Computed values

## cyclic CH(SiI$_{2}$)CHCHCHCH adsorbed on Si-terminated Mo$_{3}$Si(110)
rev-vdW-DF2 results
net Bader charge of the adsorbate: -1.60 e
ΔWF on adsorption, 1.35 nm² per adsorbate: -0.09 eV
upper end of the adsorbate's harmonic vibrational spectrum: 3014 cm^-1

## bare W(110) slab, surface W atom (bonded to 10 W, and to S of the adsorbate; level with the adsorbate-free surface's top heavy atom) beside intact adsorbed thiophene, coverage 0.88 per nm²
r2SCAN on r2SCAN+rVV10 geometries results
remark: at best metastable, as a reacted form is lower
net Bader charge of the tungsten atom in the ground state: 0.15 e
Bader charge on W in the core-hole state, including the charge of the hole: -0.44 e

## SiClF3 adsorbed on Si-terminated TaSi2(10-12)
r2SCAN+rVV10//rev-vdW-DF2 results
remark: the same calculation in rev-vdW-DF2 missed its lab check
E$_{ad}$ (negative = bound): -0.31 eV
reaction energy of formation from gaseous HF, SiH$_{4}$, HCl and H$_{2}$: -5.29 eV

## nonpolar orthorhombic Pbcn HfO$_{2}$ co-doped with 6.25 cat.% Al and 3.12 cat.% Ti and charge-compensated by vacancies on 1.56% of the oxygen sites, stress-free, one quasi-random Hf29Al2TiO63 cell
r2SCAN+rVV10 results
remark: not checked against measurements
theoretical band-gap energy (counting any defect levels): 3.85 eV

## a-SiO$_{2}$ with a surface OH coverage of 4.1 per nm², reaction O-H* + MoO2Cl2 → O-MoO2Cl* + HCl at a full inhibitor layer of pyridine (bound by pyridine → pyridine*; 2.1 per nm²), less one molecule per cell,, 1.45 nm² cell, gas at 10 Pa
transition-state theory on rev-vdW-DF2//r2SCAN+rVV10 results
remark: not checked against measurements; one patch of a glass that a learned potential made; the slab has a lower form; with estimated vibrations
log10 of the net rate per site in s⁻¹ at 250 °C, ignoring competing reactions: -0.8
log10 of the net rate per site in s⁻¹ at 400 °C, ignoring competing reactions: -0.7
log10 of the net rate per site in s⁻¹ at 550 °C, ignoring competing reactions: -0.6

## SiH2CH3 adsorbed on Si-terminated tetragonal MoSi2(112) precovered with 14.5 F per nm², 1.24 nm² cell
rev-vdW-DF2 results
remark: the surface itself rearranges; the layer has a lower arrangement that the search missed; may include a further rebuilding of the surface
shortest adsorbate-surface Si-Si bond length: 2.44 Å
longest intra-adsorbate C-H bond length: 1.10 Å
length of the C–Si bond in the adsorbed state: 1.87 Å
length of the Si–H bond in the adsorbed state: 1.49 Å

## B4 zinc(II) oxide, Zn monovacancy next to In on the Zn site (V$_{\mathrm{Zn}}$–In$_{\mathrm{Zn}}$), charge 0, spin 1/2, about C1 symmetry, nucleus: O with 4 Zn at 1.96 to 1.99 Å, 3.01 Å from the atom with the most spin
HSE06 results
spin-up minus spin-down p occupation in the atom's PAW sphere: 0.028 electrons

## SiH3(NMe2) adsorbed on TiN(111), with a full layer of O in the places of the next N, and H on one O in three, coverage 1.08 per nm², intact
r2SCAN+rVV10 results
remark: an idealized termination
min. d(H···N), H-bond with surface O-H as the donor: 1.49 Å
largest Si-N bond length change, adsorbed minus free molecule: 0.045 Å
largest C-N bond length change, adsorbed minus free molecule: 0.022 Å

## Al-substituted Pbca Hf$_{0.5}$Zr$_{0.5}$O$_{2}$ (antipolar orthorhombic), Al/(all cations) = 6.25%, compensating O vacancy site fraction = 1.56%, clamped to the polar phase's (111) plane at +2% biaxial strain, in its own lowest orientation, one quasi-random Hf15Zr15Al2O63 cell
PBEsol results
remark: not checked against measurements
shortest pseudocubic lattice parameter: 5.036 Å
intermediate pseudocubic lattice parameter: 5.087 Å
longest pseudocubic axis: 5.248 Å

## conversion of adsorbed MoO$_{2}$(NH$_{2}$) to adsorbed MoO(NH)(OH) on Mo/N-terminated β-Mo$_{2}$N(001)
harmonic transition-state theory on optB88-vdW//rev-vdW-DF2 results
remark: the same calculation in rev-vdW-DF2 missed its lab check on barriers
log10(k$_{f}$/s⁻¹) at 200 °C: -2.4
log10(k$_{f}$/s⁻¹) at 300 °C: 0.3
log10(k$_{f}$/s⁻¹) at 400 °C: 2.2
base-10 logarithm of the reverse reaction rate constant in s⁻¹ at 300 °C: 5.8

## ZrN [Fm-3m], dissolved Zn, rich limits set by the pure elements or spontaneous vacancies, ignoring other compounds
PBEsol on r2SCAN geometries results
remark: not checked against measurements
Q$_{int}$ (equilibrium, Zr-rich, from the most stable site): 6.71 eV
Q$_{int}$ (equilibrium, N-rich, from the most stable site): 9.32 eV

## dissociative ionization of gaseous In(OH) to In + OH⁺ + 2 e⁻ by electron impact
B2GP-PLYP-D3(BJ)//ωB97X-D3(BJ) results
remark: not checked against measurements
thermodynamic threshold (T = 0 K): 16.97 eV

## amorphous 5:1:6 indium-gallium-zinc oxide, O atom (bonded to 1 In and 3 Zn; 3.37 Å from the defect) at interstitial H (charge -1; as a hydroxyl; nearest metals In at 2.6 Å, In at 2.7 Å, In at 2.7 Å, Zn at 2.8 Å and Ga at 2.9 Å)
LAK on r2SCAN geometries results
remark: such values missed their lab check; a learned potential made the glass; metals trap two of the electrons, and in HSE06 such forms are almost never as stable as charge +1; includes a lasting rearrangement of the glass
C_Q(¹⁷O): -1.48 MHz

## reaction RuCp2* + H* → Ru(Cp)* + CpH* on Ru/Si-terminated CsCl-type RuSi(110)
harmonic transition-state theory on RPBE//rev-vdW-DF2 results
remark: the path may rise further; only an estimate, as no saddle converged
log10 of the forward rate coefficient in s⁻¹ per surface site at 200 °C, for unit coverages of the reactants: 11.3
log10 of the forward rate coefficient in s⁻¹ per surface site at 300 °C, for unit coverages of the reactants: 11.4
log10 of the forward rate coefficient in s⁻¹ per surface site at 400 °C, for unit coverages of the reactants: 11.5
common logarithm of the rate constant of the back reaction in s⁻¹ per site, at 300 °C and unit coverages: 9.9

## loss of H⁺ from C$_{3}$H$_{6}$O$_{3}$ to give C$_{3}$H$_{5}$O$_{3}$⁻ in water, ligand, in any protonation state: L-lactate
LC-ωPBE-D3(BJ)/SMD//B3LYP-D4 with no outer waters and a literature proton hydration energy results
remark: the same calculation in ωB97M-V/SMD missed its lab check; the method's mean absolute error on like measurements is 3.8 log units
−log K$_{a}$ at 25 °C: 6.2

## Ni diffusion in fcc Ag (bulk)
PBEsol results
remark: the same calculation in r2SCAN missed its lab check
migration energy of the Ni–vacancy pair on Ag sites: 1.02 eV
migration barrier of the Ni interstitial or interstitialcy: 0.54 eV